Task: estimate the r²SCAN+rVV10//rev-vdW-DF2 result for the reaction Si(CH3)3(OC(CF3)(CHC(CF3)(O)))* → hfac* + Si(CH3)3* on Ru(0001) (hfac: hexafluoroacetylacetonate) (remark: the same calculation in rev-vdW-DF2 missed its lab check).
Answer: ETS − EIS, with the adsorbed reactant as initial state 0.96 eV and ETS − E(gas-phase reactant) -2.57 eV

Task: estimate the r²SCAN+rVV10//rev-vdW-DF2 result for breakdown of CHCCHCC already adsorbed on molybdenum (110) into CHCCH* and C2* (remark: the same calculation in rev-vdW-DF2 missed its lab check; the barrier may be too low, as DFT didn't follow the whole path).
Answer: ETS − EIS, with the adsorbed reactant as initial state 0.87 eV